Relaxed structures from a DFT study of Zr at the coincidence interface of Cu(001) with TiN(001)

They can include metastable forms and reference structures, such as a clean host or a free molecule. Learned potentials proposed many of the starting structures, and made any amorphous part.

A slab (Cu104N36Ti36Zr), relaxed in r2SCAN with the first 31 atoms held:
177
Lattice="-7.5849 5.0566 0 -5.0566 -7.5849 0 0 0 35.75" pbc="T T F"
Ti -5.434 -5.484 12.796
N -3.381 -5.057 12.801
Ti -8.009 -3.838 12.8
Ti -3.754 -2.96 12.795
Ti -10.541 -2.147 12.797
Ti -6.322 -1.265 12.835
Ti -2.104 -0.383 12.797
N -0.001 -0.001 12.756
Ti -8.89 0.43 12.795
Ti -4.635 1.309 12.8
N -2.529 1.681 12.799
N -9.263 2.527 12.801
Ti -7.211 2.954 12.796
N -5.06 3.374 12.799
N -5.921 -3.395 12.881
N -8.451 -1.667 12.879
N -4.193 -0.863 12.879
N -6.724 0.865 12.881
Cu -6.232 -3.709 14.977
Cu -8.767 -1.352 14.977
Cu -3.877 -1.178 14.977
Cu -6.413 1.179 14.977
Cu -6.346 -6.317 15.24
Cu -1.272 -1.289 15.243
Cu -11.373 -1.241 15.243
Cu -6.299 3.787 15.24
Cu -8.835 -3.83 15.317
Cu -3.756 -3.778 15.316
Cu -8.888 1.248 15.316
Cu -3.809 1.3 15.317
Cu -6.322 -1.265 15.42
N -5.481 -5.48 6.498
N -8.009 -3.792 6.5
N -3.796 -2.951 6.499
N -10.537 -2.107 6.498
N -6.323 -1.265 6.511
N -2.108 -0.423 6.499
N -8.849 0.421 6.5
N -4.637 1.262 6.5
N -7.165 2.949 6.498
Ti -1.691 -2.53 6.649
Ti -10.954 0 6.649
Ti -0.002 -0.001 6.641
Ti -2.531 1.688 6.65
Ti -5.058 3.367 6.649
Ti -5.899 -3.368 6.662
Ti -8.425 -1.689 6.662
Ti -4.221 -0.841 6.662
Ti -6.746 0.838 6.662
N -5.9 -3.369 8.629
N -1.689 -2.528 8.606
N -8.426 -1.687 8.629
N -4.219 -0.842 8.629
N -10.956 -0.002 8.605
N -0.002 -0.001 8.594
N -6.745 0.839 8.629
N -2.529 1.686 8.606
N -5.059 3.369 8.606
Ti -5.478 -5.474 8.656
Ti -8.005 -3.792 8.661
Ti -3.796 -2.947 8.66
Ti -10.532 -2.11 8.656
Ti -6.323 -1.265 8.675
Ti -2.113 -0.421 8.656
Ti -8.85 0.417 8.661
Ti -4.64 1.262 8.661
Ti -7.167 2.945 8.656
Ti -5.904 -3.371 10.73
Ti -1.688 -2.526 10.706
Ti -8.428 -1.686 10.731
Ti -4.217 -0.844 10.731
Ti -10.957 -0.004 10.706
Ti -0.002 -0.001 10.709
Ti -6.741 0.841 10.73
Ti -2.529 1.685 10.707
Ti -5.06 3.369 10.708
N -5.477 -5.478 10.764
N -8.006 -3.791 10.775
N -3.797 -2.949 10.774
N -10.535 -2.11 10.765
N -6.323 -1.265 10.804
N -2.111 -0.42 10.766
N -8.849 0.419 10.774
N -4.639 1.261 10.776
N -7.169 2.948 10.764
Cu -7.555 -5.035 16.999
Cu -5.082 -5.043 16.962
Cu -7.584 -2.554 16.998
Cu -10.1 -2.505 16.961
Cu -5.034 -2.526 16.999
Cu -2.552 -2.497 17.001
Cu -10.094 -0.031 17.001
Cu -7.613 -0.003 16.998
Cu -5.062 0.024 17.001
Cu -2.545 -0.024 16.963
Cu -0.002 0 16.987
Cu -7.564 2.513 16.962
Cu -5.091 2.506 17.002
Cu -6.325 -6.325 18.769
Cu -8.863 -3.795 18.778
Cu -6.313 -3.788 18.788
Cu -3.793 -3.806 18.777
Cu -11.385 -1.262 18.77
Cu -8.848 -1.275 18.788
Cu -6.325 -1.265 18.782
Cu -3.799 -1.255 18.788
Cu -1.259 -1.267 18.77
Cu -8.856 1.276 18.779
Cu -6.335 1.26 18.789
Cu -3.784 1.268 18.777
Cu -6.32 3.799 18.77
Cu -7.586 -5.057 20.569
Cu -5.063 -5.063 20.572
Cu -10.124 -2.526 20.572
Cu -7.588 -2.534 20.574
Cu -5.051 -2.53 20.574
Cu -2.533 -2.524 20.569
Cu -10.117 -0.002 20.572
Cu -7.595 0.002 20.573
Cu -5.056 0.005 20.568
Cu -2.524 -0.002 20.569
Cu -0.006 0.003 20.569
Cu -7.585 2.537 20.572
Cu -5.062 2.526 20.571
Cu -6.32 -1.262 22.346
Cu -6.33 -6.322 22.37
Cu -8.853 -3.797 22.353
Cu -6.324 -3.794 22.356
Cu -3.792 -3.791 22.358
Cu -11.387 -1.263 22.364
Cu -8.852 -1.266 22.358
Cu -3.792 -1.26 22.364
Cu -1.269 -1.259 22.365
Cu -8.856 1.273 22.353
Cu -6.323 1.261 22.355
Cu -3.79 1.26 22.358
Cu -6.327 3.797 22.36
Cu -5.069 -5.051 24.142
Cu -10.111 -2.531 24.137
Cu -7.582 -2.527 24.139
Cu -5.055 -2.522 24.14
Cu -10.115 0.001 24.139
Cu -7.59 0.001 24.135
Cu -7.59 2.529 24.138
Cu -5.059 2.52 24.136
Cu -7.594 -5.05 24.159
Cu -2.532 -2.524 24.16
Cu -5.062 0.001 24.155
Cu -2.535 0.002 24.17
Cu -0.005 -0.001 24.159
Cu -8.86 -3.766 25.93
Cu -6.304 -3.771 25.944
Cu -3.813 -3.816 25.936
Cu -11.37 -1.267 25.91
Cu -8.855 -1.265 25.942
Cu -6.333 -1.26 25.925
Cu -8.862 1.248 25.925
Cu -6.348 1.275 25.936
Cu -6.296 3.773 25.929
Cu -6.335 -6.318 25.963
Cu -3.785 -1.25 25.974
Cu -1.268 -1.253 25.97
Cu -3.793 1.262 25.969
Cu -5.132 -5.063 27.743
Cu -7.618 -4.907 27.675
Cu -12.544 -2.574 27.674
Cu -10.034 -2.579 27.738
Cu -2.522 -2.635 27.672
Cu -5.009 -2.502 27.712
Cu -7.531 -2.45 27.696
Cu -10.144 -0.037 27.713
Cu -7.655 0.042 27.689
Cu -5.189 -0.007 27.682
Cu -7.607 2.544 27.705
Cu -5.046 2.481 27.71
Zr -2.521 0.029 28.09
Cu -11.416 -1.315 29.28

A slab (Cu104N36Ti36Zr), relaxed in r2SCAN with the first 31 atoms held:
177
Lattice="-7.5849 5.0566 0 -5.0566 -7.5849 0 0 0 35.75" pbc="T T F"
Ti -5.434 -5.484 12.796
N -3.381 -5.057 12.801
Ti -8.009 -3.838 12.8
Ti -3.754 -2.96 12.795
Ti -10.541 -2.147 12.797
Ti -6.322 -1.265 12.835
Ti -2.104 -0.383 12.797
N -0.001 -0.001 12.756
Ti -8.89 0.43 12.795
Ti -4.635 1.309 12.8
N -2.529 1.681 12.799
N -9.263 2.527 12.801
Ti -7.211 2.954 12.796
N -5.06 3.374 12.799
N -5.921 -3.395 12.881
N -8.451 -1.667 12.879
N -4.193 -0.863 12.879
N -6.724 0.865 12.881
Cu -6.232 -3.709 14.977
Cu -8.767 -1.352 14.977
Cu -3.877 -1.178 14.977
Cu -6.413 1.179 14.977
Cu -6.346 -6.317 15.24
Cu -1.272 -1.289 15.243
Cu -11.373 -1.241 15.243
Cu -6.299 3.787 15.24
Cu -8.835 -3.83 15.317
Cu -3.756 -3.778 15.316
Cu -8.888 1.248 15.316
Cu -3.809 1.3 15.317
Cu -6.322 -1.265 15.42
N -5.481 -5.48 6.498
N -8.008 -3.792 6.499
N -3.796 -2.951 6.499
N -10.537 -2.107 6.498
N -6.323 -1.265 6.511
N -2.108 -0.423 6.498
N -8.849 0.421 6.499
N -4.637 1.262 6.5
N -7.164 2.949 6.497
Ti -1.691 -2.53 6.649
Ti -10.955 0 6.649
Ti -0.002 -0.001 6.641
Ti -2.531 1.688 6.649
Ti -5.058 3.367 6.649
Ti -5.899 -3.368 6.661
Ti -8.425 -1.689 6.661
Ti -4.22 -0.842 6.662
Ti -6.746 0.838 6.662
N -3.371 -5.058 8.605
N -5.9 -3.369 8.628
N -1.689 -2.528 8.605
N -8.426 -1.688 8.629
N -4.219 -0.842 8.629
N -0.002 -0.001 8.594
N -6.745 0.839 8.629
N -2.53 1.686 8.606
N -5.059 3.369 8.606
Ti -5.478 -5.474 8.656
Ti -8.005 -3.792 8.66
Ti -3.796 -2.947 8.66
Ti -10.532 -2.109 8.656
Ti -6.323 -1.265 8.675
Ti -2.113 -0.421 8.656
Ti -8.85 0.417 8.66
Ti -4.64 1.262 8.66
Ti -7.167 2.944 8.656
Ti -5.904 -3.371 10.73
Ti -1.688 -2.526 10.706
Ti -8.428 -1.686 10.731
Ti -4.217 -0.844 10.731
Ti -10.957 -0.004 10.706
Ti -0.002 -0.001 10.709
Ti -6.742 0.841 10.73
Ti -2.529 1.685 10.707
Ti -5.06 3.37 10.707
N -5.477 -5.478 10.764
N -8.006 -3.791 10.775
N -3.797 -2.949 10.774
N -10.535 -2.11 10.765
N -6.323 -1.265 10.804
N -2.111 -0.42 10.765
N -8.849 0.419 10.773
N -4.639 1.261 10.776
N -7.169 2.948 10.764
Cu -7.555 -5.037 17
Cu -5.082 -5.044 16.961
Cu -7.584 -2.556 16.998
Cu -10.1 -2.508 16.961
Cu -5.033 -2.528 16.998
Cu -2.551 -2.5 17.002
Cu -10.093 -0.034 17.001
Cu -7.613 -0.005 16.998
Cu -5.062 0.022 17.002
Cu -2.545 -0.026 16.962
Cu -0.003 -0.003 16.988
Cu -7.564 2.512 16.961
Cu -5.092 2.504 17
Cu -6.326 -6.331 18.771
Cu -8.863 -3.8 18.777
Cu -6.314 -3.792 18.789
Cu -3.792 -3.811 18.776
Cu -11.386 -1.266 18.769
Cu -8.848 -1.279 18.788
Cu -6.324 -1.271 18.782
Cu -3.798 -1.258 18.788
Cu -1.261 -1.271 18.771
Cu -8.855 1.272 18.778
Cu -6.336 1.256 18.788
Cu -3.783 1.266 18.777
Cu -6.32 3.796 18.77
Cu -7.587 -5.06 20.573
Cu -5.063 -5.069 20.571
Cu -10.122 -2.531 20.57
Cu -7.588 -2.539 20.576
Cu -5.051 -2.534 20.571
Cu -2.535 -2.533 20.572
Cu -10.114 -0.008 20.571
Cu -7.593 -0.006 20.57
Cu -5.06 0 20.568
Cu -2.527 -0.008 20.568
Cu -7.585 2.529 20.572
Cu -5.064 2.519 20.568
Cu -7.587 5.051 20.57
Cu -6.329 -6.33 22.363
Cu -8.859 -3.803 22.351
Cu -6.319 -3.797 22.356
Cu -3.796 -3.8 22.359
Cu -11.382 -1.271 22.36
Cu -8.849 -1.273 22.364
Cu -6.32 -1.269 22.353
Cu -3.798 -1.265 22.362
Cu -1.269 -1.27 22.353
Cu -8.851 1.257 22.35
Cu -6.324 1.253 22.362
Cu -3.798 1.255 22.359
Cu -6.322 3.782 22.362
Cu -7.6 -5.061 24.138
Cu -5.066 -5.065 24.141
Cu -10.113 -2.536 24.141
Cu -7.578 -2.54 24.138
Cu -2.53 -2.527 24.139
Cu -10.115 -0.003 24.139
Cu -7.592 2.51 24.14
Cu -7.589 5.043 24.14
Cu -5.059 -2.533 24.153
Cu -7.588 -0.009 24.153
Cu -5.062 -0.008 24.166
Cu -2.534 -0.009 24.155
Cu -5.061 2.516 24.154
Cu -6.316 -6.333 25.919
Cu -8.843 -3.77 25.94
Cu -6.335 -3.833 25.94
Cu -3.799 -3.815 25.918
Cu -11.382 -1.273 25.929
Cu -8.863 -1.271 25.921
Cu -1.238 -1.285 25.943
Cu -8.885 1.267 25.943
Cu -6.321 3.795 25.919
Cu -6.313 -1.272 25.966
Cu -3.799 -1.262 25.966
Cu -6.324 1.243 25.967
Cu -3.808 1.252 25.966
Cu -7.655 -5.084 27.71
Cu -5.145 -5.131 27.722
Cu -5.039 -2.67 27.673
Cu -10.036 -2.476 27.723
Cu -7.524 -2.521 27.71
Cu -2.548 -2.476 27.711
Cu -7.719 -0.026 27.677
Cu -2.404 0.007 27.678
Cu -10.182 0.07 27.721
Cu -7.574 2.458 27.713
Cu -5.08 2.646 27.673
Cu -7.527 4.966 27.719
Zr -5.061 -0.012 28.08
Cu -11.385 -1.275 29.28

A slab (Cu105N36Ti36Zr), relaxed in r2SCAN with the first 31 atoms held:
178
Lattice="-7.5849 5.0566 0 -5.0566 -7.5849 0 0 0 35.75" pbc="T T F"
Ti -5.434 -5.484 12.796
N -3.381 -5.057 12.801
Ti -8.009 -3.838 12.8
Ti -3.754 -2.96 12.795
Ti -10.541 -2.147 12.797
Ti -6.322 -1.265 12.835
Ti -2.104 -0.383 12.797
N -0.001 -0.001 12.756
Ti -8.89 0.43 12.795
Ti -4.635 1.309 12.8
N -2.529 1.681 12.799
N -9.263 2.527 12.801
Ti -7.211 2.954 12.796
N -5.06 3.374 12.799
N -5.921 -3.395 12.881
N -8.451 -1.667 12.879
N -4.193 -0.863 12.879
N -6.724 0.865 12.881
Cu -6.232 -3.709 14.977
Cu -8.767 -1.352 14.977
Cu -3.877 -1.178 14.977
Cu -6.413 1.179 14.977
Cu -6.346 -6.317 15.24
Cu -1.272 -1.289 15.243
Cu -11.373 -1.241 15.243
Cu -6.299 3.787 15.24
Cu -8.835 -3.83 15.317
Cu -3.756 -3.778 15.316
Cu -8.888 1.248 15.316
Cu -3.809 1.3 15.317
Cu -6.322 -1.265 15.42
Zr -6.321 4.211 4.768
N -10.578 -2.169 6.325
N -7.125 3.012 6.326
N -5.512 -5.431 6.519
N -7.955 -3.8 6.523
N -3.789 -2.955 6.495
N -6.33 -1.259 6.508
N -2.166 -0.413 6.52
N -8.85 0.421 6.465
N -4.609 1.216 6.523
Ti -3.364 -5.007 6.623
Ti -1.733 -2.556 6.623
Ti -8.384 -1.662 6.637
Ti -0.215 0.141 6.63
Ti -6.752 0.79 6.637
Ti -4.851 3.232 6.641
Ti -5.909 -3.38 6.679
Ti -4.212 -0.83 6.679
Ti -2.533 1.688 6.684
N -5.898 -3.365 8.643
Ti -10.552 -2.131 8.574
N -8.432 -1.686 8.609
N -4.222 -0.846 8.644
N -10.954 -0.005 8.585
N -0.008 0.004 8.621
Ti -8.849 0.417 8.642
N -6.748 0.843 8.609
N -2.531 1.687 8.634
N -9.269 2.528 8.585
Ti -7.153 2.971 8.571
N -5.054 3.365 8.633
Ti -5.464 -5.473 8.682
Ti -8.009 -3.775 8.688
Ti -3.789 -2.952 8.668
Ti -6.33 -1.261 8.684
Ti -2.109 -0.435 8.683
Ti -4.656 1.258 8.688
Ti -5.901 -3.365 10.736
N -10.535 -2.11 10.736
Ti -8.434 -1.683 10.724
Ti -4.22 -0.849 10.738
Ti -10.952 -0.008 10.7
Ti -6.747 0.845 10.724
Ti -2.529 1.686 10.723
Ti -9.267 2.527 10.7
N -7.168 2.948 10.736
Ti -5.075 3.378 10.711
Ti -7.574 5.046 10.712
N -5.474 -5.477 10.771
N -8.008 -3.788 10.782
N -3.794 -2.951 10.774
N -6.325 -1.262 10.805
N -2.11 -0.423 10.772
N -8.849 0.419 10.765
N -4.642 1.262 10.782
Cu -7.554 -5.035 16.999
Cu -5.082 -5.043 16.961
Cu -7.584 -2.554 16.998
Cu -10.1 -2.506 16.962
Cu -5.033 -2.526 16.999
Cu -2.552 -2.497 17.001
Cu -10.094 -0.031 17.002
Cu -7.611 -0.003 16.999
Cu -5.061 0.024 17.001
Cu -2.545 -0.024 16.963
Cu -0.003 -0.001 16.989
Cu -7.563 2.514 16.961
Cu -5.091 2.506 17.002
Cu -6.325 -6.326 18.771
Cu -8.861 -3.796 18.777
Cu -6.313 -3.788 18.788
Cu -3.791 -3.804 18.776
Cu -11.385 -1.261 18.768
Cu -8.846 -1.275 18.787
Cu -6.323 -1.265 18.783
Cu -3.798 -1.254 18.79
Cu -1.26 -1.268 18.771
Cu -8.854 1.278 18.777
Cu -6.334 1.26 18.79
Cu -3.782 1.269 18.779
Cu -6.32 3.799 18.77
Cu -5.057 -7.582 20.568
Cu -7.583 -5.053 20.573
Cu -5.059 -5.063 20.569
Cu -10.122 -2.523 20.568
Cu -7.589 -2.534 20.576
Cu -5.052 -2.531 20.573
Cu -2.534 -2.528 20.573
Cu -10.113 -0.003 20.569
Cu -7.596 0.001 20.573
Cu -5.058 0.006 20.57
Cu -2.522 -0.002 20.57
Cu -7.584 2.536 20.572
Cu -5.06 2.529 20.57
Cu -6.324 -1.263 22.345
Cu -6.32 -6.32 22.363
Cu -8.856 -3.791 22.354
Cu -6.319 -3.793 22.359
Cu -3.793 -3.798 22.36
Cu -11.38 -1.262 22.364
Cu -8.854 -1.266 22.364
Cu -3.795 -1.262 22.355
Cu -1.263 -1.263 22.357
Cu -8.854 1.267 22.355
Cu -6.325 1.266 22.355
Cu -3.79 1.265 22.35
Cu -6.322 3.798 22.363
Cu -7.591 -5.052 24.145
Cu -7.582 -2.529 24.145
Cu -5.058 -2.524 24.142
Cu -2.53 -2.524 24.145
Cu -7.585 0 24.142
Cu -5.06 0.001 24.141
Cu -2.532 0.001 24.143
Cu -7.589 2.526 24.146
Cu -5.058 2.525 24.142
Cu -5.06 -5.054 24.155
Cu -10.114 -2.529 24.155
Cu -10.112 0.002 24.154
Cu -0.003 0 24.155
Cu -6.325 -6.318 25.942
Cu -8.856 -3.787 25.945
Cu -6.318 -3.794 25.946
Cu -3.794 -3.79 25.942
Cu -11.38 -1.262 25.939
Cu -8.849 -1.265 25.943
Cu -6.321 -1.264 25.938
Cu -3.794 -1.26 25.938
Cu -1.262 -1.259 25.945
Cu -8.856 1.261 25.945
Cu -6.325 1.262 25.938
Cu -3.796 1.266 25.938
Cu -6.323 3.792 25.942
Cu -7.601 -5.053 27.675
Cu -5.086 -5.03 27.706
Cu -10.09 -2.551 27.706
Cu -7.573 -2.53 27.676
Cu -5.053 -2.516 27.675
Cu -2.528 -2.513 27.675
Cu -10.092 0.028 27.706
Cu -7.577 -0.003 27.676
Cu -5.059 0.002 27.673
Cu -2.541 0.005 27.676
Cu -0.027 -0.026 27.704
Cu -7.589 2.516 27.677
Cu -5.064 2.518 27.674
Cu -11.383 -1.263 29.241

A slab (Cu105N36Ti36Zr), relaxed in r2SCAN with the first 31 atoms held:
178
Lattice="-7.5849 5.0566 0 -5.0566 -7.5849 0 0 0 35.75" pbc="T T F"
Ti -5.434 -5.484 12.796
N -3.381 -5.057 12.801
Ti -8.009 -3.838 12.8
Ti -3.754 -2.96 12.795
Ti -10.541 -2.147 12.797
Ti -6.322 -1.265 12.835
Ti -2.104 -0.383 12.797
N -0.001 -0.001 12.756
Ti -8.89 0.43 12.795
Ti -4.635 1.309 12.8
N -2.529 1.681 12.799
N -9.263 2.527 12.801
Ti -7.211 2.954 12.796
N -5.06 3.374 12.799
N -5.921 -3.395 12.881
N -8.451 -1.667 12.879
N -4.193 -0.863 12.879
N -6.724 0.865 12.881
Cu -6.232 -3.709 14.977
Cu -8.767 -1.352 14.977
Cu -3.877 -1.178 14.977
Cu -6.413 1.179 14.977
Cu -6.346 -6.317 15.24
Cu -1.272 -1.289 15.243
Cu -11.373 -1.241 15.243
Cu -6.299 3.787 15.24
Cu -8.835 -3.83 15.317
Cu -3.756 -3.778 15.316
Cu -8.888 1.248 15.316
Cu -3.809 1.3 15.317
Cu -6.322 -1.265 15.42
Zr -7.163 2.92 4.586
N -5.482 -5.469 6.489
N -7.996 -3.79 6.492
N -3.809 -2.953 6.492
N -10.52 -2.082 6.51
N -6.32 -1.279 6.504
N -2.135 -0.406 6.51
N -8.866 0.397 6.512
N -4.612 1.247 6.513
N -7.165 2.947 6.525
Ti -5.082 -7.464 6.576
Ti -9.99 -4.191 6.585
Ti -1.815 -2.55 6.585
Ti -6.724 0.717 6.598
Ti -5.9 -3.369 6.66
Ti -8.441 -1.676 6.665
Ti -4.21 -0.824 6.665
Ti -10.935 -0.014 6.653
Ti -2.544 1.667 6.653
N -5.059 -7.582 8.593
N -5.9 -3.37 8.628
N -1.692 -2.529 8.603
N -8.43 -1.685 8.63
N -4.217 -0.838 8.63
N -10.953 -0.003 8.606
N -6.744 0.837 8.627
N -2.532 1.682 8.608
Ti -7.166 2.948 8.574
N -5.056 3.368 8.604
Ti -5.478 -5.478 8.659
Ti -8.007 -3.792 8.665
Ti -3.796 -2.947 8.666
Ti -10.554 -2.142 8.655
Ti -6.323 -1.264 8.681
Ti -2.08 -0.442 8.654
Ti -8.829 0.45 8.66
Ti -4.672 1.283 8.659
Ti -7.584 -5.898 10.71
Ti -3.372 -5.06 10.709
Ti -5.903 -3.371 10.727
Ti -1.687 -2.526 10.709
Ti -8.425 -1.688 10.734
Ti -4.22 -0.846 10.733
Ti -6.743 0.843 10.734
Ti -5.064 3.369 10.71
Ti -7.587 5.052 10.71
N -5.476 -5.481 10.761
N -8.01 -3.792 10.773
N -3.793 -2.949 10.771
N -10.533 -2.109 10.763
N -6.324 -1.261 10.801
N -2.113 -0.419 10.763
N -8.85 0.417 10.771
N -4.638 1.261 10.774
N -7.169 2.946 10.753
Cu -7.554 -5.036 16.999
Cu -5.082 -5.043 16.962
Cu -7.584 -2.554 16.998
Cu -10.1 -2.507 16.962
Cu -5.034 -2.527 16.999
Cu -2.552 -2.497 17.001
Cu -10.094 -0.032 17.002
Cu -7.612 -0.004 16.999
Cu -5.062 0.024 17.002
Cu -2.545 -0.024 16.963
Cu -0.003 -0.002 16.988
Cu -7.563 2.513 16.961
Cu -5.091 2.505 17.002
Cu -6.326 -6.328 18.771
Cu -8.862 -3.797 18.777
Cu -6.314 -3.79 18.788
Cu -3.792 -3.806 18.777
Cu -11.386 -1.263 18.768
Cu -8.847 -1.276 18.788
Cu -6.324 -1.267 18.784
Cu -3.799 -1.256 18.791
Cu -1.261 -1.27 18.772
Cu -8.855 1.276 18.778
Cu -6.335 1.259 18.79
Cu -3.782 1.268 18.779
Cu -6.321 3.797 18.771
Cu -7.584 -5.055 20.573
Cu -5.06 -5.065 20.57
Cu -10.124 -2.525 20.569
Cu -7.591 -2.536 20.576
Cu -5.054 -2.534 20.573
Cu -2.535 -2.53 20.573
Cu -10.115 -0.005 20.57
Cu -7.597 -0.002 20.573
Cu -5.06 0.004 20.57
Cu -2.523 -0.004 20.571
Cu -0.002 0 20.569
Cu -7.585 2.534 20.573
Cu -5.062 2.527 20.571
Cu -6.326 -1.266 22.346
Cu -6.322 -6.323 22.364
Cu -8.858 -3.793 22.355
Cu -6.321 -3.795 22.36
Cu -3.795 -3.801 22.361
Cu -11.382 -1.265 22.365
Cu -8.856 -1.269 22.365
Cu -3.797 -1.265 22.355
Cu -1.265 -1.266 22.358
Cu -8.855 1.264 22.355
Cu -6.326 1.263 22.355
Cu -3.791 1.263 22.351
Cu -6.324 3.795 22.364
Cu -7.593 -5.055 24.146
Cu -7.584 -2.532 24.146
Cu -5.06 -2.527 24.143
Cu -2.531 -2.527 24.146
Cu -7.587 -0.003 24.143
Cu -5.062 -0.002 24.142
Cu -2.534 -0.002 24.144
Cu -7.591 2.522 24.147
Cu -5.06 2.522 24.143
Cu -5.062 -5.057 24.156
Cu -10.116 -2.532 24.156
Cu -10.114 -0.001 24.155
Cu -0.005 -0.004 24.157
Cu -6.327 -6.321 25.943
Cu -8.858 -3.79 25.947
Cu -6.32 -3.798 25.947
Cu -3.796 -3.794 25.944
Cu -11.382 -1.265 25.94
Cu -8.851 -1.268 25.944
Cu -6.323 -1.267 25.939
Cu -3.797 -1.263 25.94
Cu -1.264 -1.263 25.946
Cu -8.858 1.258 25.947
Cu -6.327 1.259 25.94
Cu -3.798 1.263 25.939
Cu -6.325 3.789 25.944
Cu -7.603 -5.056 27.676
Cu -5.089 -5.034 27.707
Cu -10.092 -2.555 27.708
Cu -7.575 -2.533 27.677
Cu -5.056 -2.519 27.676
Cu -2.531 -2.517 27.677
Cu -10.094 0.024 27.707
Cu -7.579 -0.007 27.677
Cu -5.061 -0.002 27.674
Cu -2.543 0.002 27.677
Cu -0.029 -0.029 27.705
Cu -7.592 2.513 27.678
Cu -5.066 2.515 27.675
Cu -11.385 -1.267 29.242
